Simulation summary

1. bare TiN(100) surface, reaction Ru(EtCp)2 → C14H17Ru* + H* (by C-H scission, on the surface's metal atoms; Ru(EtCp)2 = bis(ethylcyclopentadienyl)ruthenium) at a full inhibitor layer of 1-octanethiol (bound by OctSH → C8H17S* + ½ H2; 5.6 per nm²), A = 1.78 nm² per cell: r2SCAN+rVV10 (remark: not checked against measurements; from a constrained structure, not a true saddle; its electronic state is in doubt) activation barrier (from the adsorbed state) 7.07 eV